DFT results

1. aqueous deprotonation with ligand loss [Pd(C2HO4)(H2O)3]⁺ → [Pd(C2O4)(H2O)2] + H2O + H⁺, ligand, in any protonation state: oxalate: ωB97M-V/SMD//B3LYP-D4 with no outer waters and a literature proton hydration energy (remark: this method missed its lab check; the method's mean absolute error on like measurements is 4.1 log units) pKa at 25 °C -9.1, standard Gibbs energy of reaction at 25 °C -52.1 kJ/mol
2. HfO2 in the tetragonal P42/nmc structure with Sc replacing 6.25% of the cations, charge-balanced by vacancies on 1.56% of the O sites, clamped to the polar phase's (001) plane at 0% biaxial strain, in its own lowest orientation, one quasi-random Hf30Sc2O63 cell: DFT-LDA (remark: the same calculation in r2SCAN+rVV10 missed its lab check; the tetragonal cell is distorted, and is tetragonal only on average) energy relative to the polar Pca21 film 48.7 meV per formula unit
3. Si0.5Ge0.5(100)-(2×1) fully H-terminated on the dimers, with 3.3 Cl per nm² on former H sites, recoil ejection of SiCl from the surface, kick along the outward normal to the group SiCl as a whole, which has 3 Si-Ge bonds to the surface and whose Si lies 1.93 Å below the highest atom, 1.22 nm² cell at 0 K, one trajectory after a recoil of 8.046 eV: r2SCAN molecular dynamics gain in potential energy (at 126.7 fs) 6.27 eV, gain in potential energy (at 161.9 fs) 6.41 eV, gain in potential energy (at 205.9 fs) 6.63 eV
4. reaction Zr(MeCp)2* → Zr(cyclo[C(CH2)CHCHCHCH])(MeCp)* + H* on Si-terminated ZrSi2(021) (axes c < a < b): harmonic transition-state theory on r2SCAN+rVV10//rev-vdW-DF2 (remark: the same calculation in rev-vdW-DF2 missed its lab check on barriers) log10 of the forward rate constant in s⁻¹ (200 °C) -0.3, log10 of the forward rate constant in s⁻¹ (300 °C) 1.8, log10 of the forward rate constant in s⁻¹ (400 °C) 3.3, log10 of the backward rate constant in s⁻¹ (300 °C, per site at unit coverages) -2.1
5. Si40O40N18C10H14 model of amorphous SiOCN with 11 at.% hydrogen, reaction Si-C + HCl → Si-Cl + H-C of one molecule with one Si-C bond, at one 2.03 Å bond picked for a low transition state, with the attacked Si bonded to 1 O, 1 N and 2 C, and the leaving C to 4 Si at angles of 99°, 115° and 116° to the bond: transition-state theory on r2SCAN+rVV10 (remark: not checked against measurements; the glass is a bond-switching model; may be several orders of magnitude too high; the highest of 2 saddles; no tunnelling or back reaction) log10 of the rate constant in s⁻¹ (once the molecule is beside the bond, 25 °C) -10.8, log10 of the rate per bond in s⁻¹ (in equilibrium with the gas at 1 bar, 25 °C) -10.8
6. cluster of 3 Mo atoms on α-cristobalite SiO2(101) terminated by 2.4 OSi(CH3)3 and 2.4 OH groups per square nanometer, unreacted with the surface: rev-vdW-DF2 (remark: the same calculation in r2SCAN+rVV10 missed its lab check; may include a change of the surface itself; an atom lies within the surface; the two forms lie at unlike depths, so it's no preference of shape; rests on an intact structure that is metastable against reacting with the surface; the program warned about an electronic state) energy of the heaped or upright form less the flat-lying form -0.44 eV
7. β-Si3N4 (P63/m), Ge on Si's site next to P on Si's site, net spin 0 μB at charge +1 and 1 μB at charge 0: HSE06 hybrid DFT (remark: one charge is never the lowest (negative U)) mass-weighted displacement ΔQ between the charge states (+1/0) 2.49 amu^½ Å, largest displacement of an atom between the charge states (+1/0) 0.22 Å
8. gas-phase oxidative addition WCp2 + H2S → WHCp2(SH): PW6B95-D3(BJ)//ωB97X-D3(BJ) (remark: the same calculation in ωB97M-V missed its lab check on activation energies; part of the path wasn't followed, so the barrier may be higher; strong spin-orbit coupling is left out) activation enthalpy at 298 K (from separated reactants, triplet path) 20.9 kJ/mol
9. otherwise H-passivated Ge(001)-2×1 surface, reaction GeH3SiH3(g) → GeH2SiH3* + H* (dissociative adsorption) at the two atoms of one dimer (bare Ge and bare Ge), 2.56 nm² cell: r2SCAN+rVV10 zero-point correction to the activation barrier (from the adsorbed state) -0.04 eV, zero-point correction to the transition-state energy (relative to the separated reactants) -0.02 eV, zero-point correction to the adsorption energy before reaction 0.02 eV, zero-point correction to the reaction energy (from the separated reactants to the product) 0.03 eV
10. Al(C2H5)Cl2 on the (001) face of Al/Cu-terminated η2-CuAl in the b < c < a setting: detailed balance with unit sticking on optB88-vdW//rev-vdW-DF2 (remark: the same calculation in rev-vdW-DF2 missed its lab check on binding energies) log10 of the desorption rate constant in s⁻¹ (200 °C) -5.2, log10 of the desorption rate constant in s⁻¹ (300 °C) -1.2, log10 of the desorption rate constant in s⁻¹ (400 °C) 1.5
11. hexagonal La2O3 (P-3m1), N on O's site next to Si on La's site, charge +2, at a 4-fold site of O, C1 symmetry: RPBE at r2SCAN's lattice mean distance from Si to 3 O neighbours (for the defect's Si) 1.678 Å, bond length N-O (at the defect) 1.535 Å
12. amorphous In-Zn mixed oxide with a molar In-to-Zn ratio of 1:1, Zn atom (bonded to 4 O and 1 H; to 4 O without the defect; 1.74 Å from the defect) at an O vacancy holding one H (charge -1; as H on metal; the missing O was bonded to 1 In and 2 Zn; nearest metals Zn at 1.7 Å, Zn at 1.9 Å, In at 2.1 Å, Zn at 3.3 Å and Zn at 3.5 Å): LAK on r2SCAN geometries (remark: such values missed their lab check; a learned potential made the glass; it may ionize in a larger cell; metals trap two of the electrons, and in HSE06 such forms are almost never as stable as charge +1) quadrupole coupling C_Q of ⁶⁷Zn -23.4 MHz